First-principles data

We ran DD-RSH-CAM on triclinic ScBi2SbS6 in P1, No. 1 (uniaxial [001] strain of +1.2%) and found that its theoretical E_g^dir is 2.570 eV.

We ran r²SCAN on monoclinic Ag2HgSiS3Te in Cm, No. 8 and found that its formation energy from the elements is -0.35 eV atom⁻¹.

When orthorhombic ordered Hf0.5Zr0.5Au in Pmmm, No. 47 is calculated with HISS, the average DOS within approximately ±0.2 eV of the Fermi level is 0.784 states/eV per atom and the average Fermi velocity is 5.549 10⁵ m/s.

When hexagonal Ti3Ir2In3 in P-62m, No. 189 is calculated with SevenNet-l3i5 (machine-learned potential), the formation energy from the elements is -0.49 eV atom⁻¹.

We ran r²SCAN on monoclinic rhodium diarsenide in P2_1/c, No. 14 and found that its VRH shear modulus G is 91.86 GPa, its Young's modulus E in the Hill approximation is 228.2 GPa, its Poisson's ratio (Voigt–Reuss–Hill average) is 0.242, its v_L (polycrystal) is 5.807 km/s and its aggregate shear-wave velocity V_S is 3.387 km/s.

When MoP in P-6m2 (-1.5% biaxial strain in the (11-20) plane) is calculated with HSE06, the lowest optical-branch frequency at the BZ center (negative for an imaginary mode) is 434.5 cm-1.

When triclinic ordered Zr0.5Ti0.5S2 in P-1, No. 2 is calculated with LDA, the volume is 18.1 Å³ per atom.

When tetragonal HfPt4 in I4/m, No. 87 is calculated with AM05, the average DOS within approximately ±0.2 eV of the Fermi level is 0.998 states/eV per atom.

We ran r²SCAN on triclinic BeCdGeS3O in P1, No. 1 ((010) in-plane biaxial strain of -2%) and found that its d_max from Be to its first coordination shell is 1.567 angstrom and its strain along the (010) plane normal is 1.635 %.

We ran LDA on CuPN2 in I-42d (remark: without LO-TO splitting) and found that its maximum zone-center phonon frequency (no LO-TO splitting) is 991 cm-1.

When tetragonal NaK2Cl3 in I4/mmm, No. 139 is calculated with PET-OMat-S (machine-learned potential), the formation energy from the elements is -2.02 eV atom⁻¹.

When tetragonal ZrGaIn2 in I4/mmm, No. 139 is calculated with PET-OMAD-S (machine-learned potential), the C44 is 57.75 GPa, the Poisson's ratio (Voigt–Reuss–Hill average) is 0.233, the v_L (polycrystal) is 4.571 km/s, the aggregate shear-wave velocity V_S is 2.698 km/s and the θ_D from elastic constants is 327.1 K.

When orthorhombic molybdenum trisulphide in Imma, No. 74 is calculated with HISS (remark: without LO-TO splitting), the maximum zone-center phonon frequency (no LO-TO splitting) is 473 cm-1.

We ran r²SCAN on orthorhombic WCu2Ni in Pmmm, No. 47 and found that its theoretical VBM–CBM gap is 0.00 eV.

We ran rVV10 on orthorhombic CoNiCuSn in Pmmm, No. 47 (remark: doubtful: it includes the strain energy of another functional's geometry) and found that its mixing enthalpy with respect to P4/mmm Ni2CuSn and P4/mmm Co2CuSn is -10.97 meV per atom.

When cubic MoSnO4 in P2_13, No. 198 is calculated with r2SCAN+SOC, the volume is 16.4 Å³ per atom.

We ran rev-vdW-DF2 on tetragonal ordered Mg1.5Cd1.5Pt2Au in I4/mmm, No. 139 and found that its theoretical VBM–CBM gap is 0.00 eV.

When tetragonal Cs2SCl4Br2 in I4/mmm, No. 139 is calculated with HLE16, the hole effective mass (harmonic mean over directions) is 2.820 m0.

We ran PBEsol on cubic CoGaGe in F-43m, No. 216 and found that its formation energy from the elements is -0.22 eV atom⁻¹.

When cubic Cs3SeO4F in P-43m, No. 215 is calculated with SevenNet-0 (machine-learned potential), the formation energy from the elements is -1.70 eV atom⁻¹.

We ran PBEsol on trigonal Pb3Sn3S2Se4 in P-3m1, No. 164 (uniaxial [1-100] strain of +0.75%) and found that its theoretical VBM–CBM gap is 0.00 eV.

When monoclinic Sr2CAs2BrI in Cm, No. 8 is calculated with LDA, the hole effective mass (harmonic mean over directions) is 0.501 m0.

We ran HSE06 on tetragonal SrPd2GaP in I4mm, No. 107 (remark: without LO-TO splitting) and found that its maximum zone-center phonon frequency (no LO-TO splitting) is 264 cm-1.

When rhombohedral RbLi2BiBr6 in R-3, No. 148 is calculated with PET-OMat-S (machine-learned potential), the volume is 36.4 Å³ per atom.

When orthorhombic Ba2SrCdS4 in Cmmm, No. 65 is calculated with LDA, the volume is 27.2 Å³ per atom.

We ran DD-r2SCANH on Al2STe2 in Imm2 (on the lattice of Ga2STe2) and found that its theoretical VBM–CBM gap is 3.57 eV.

When orthorhombic fluorine in Cmce, No. 64 (under an applied pressure of 3 GPa) is calculated with rVV10, the theoretical E_g^dir is 2.222 eV.

We ran SCAN+rVV10 on c-boron arsenide (uniaxial ε_[001] = +2%, ε_⊥ = 0) and found that its E_strain is 4.879 meV per atom and its tension-positive uniaxial stress is 5.750 GPa.

We ran AM05 on hexagonal Ti6CoSe2 in P-62m, No. 189 and found that its formation energy from the elements is -0.73 eV atom⁻¹.

We ran PBEsol on Al4PAsSb2 in R3m and found that its formation energy from the elements is -0.25 eV atom⁻¹.

When tetragonal ordered CdGe0.5Si0.5P2 in I-4, No. 82 is calculated with PBEsol, the static relative permittivity is 14.2.

When rhombohedral Ta2V3Co in R-3m, No. 166 is calculated with HSE06 (remark: without LO-TO splitting), the maximum zone-center phonon frequency (no LO-TO splitting) is 371 cm-1.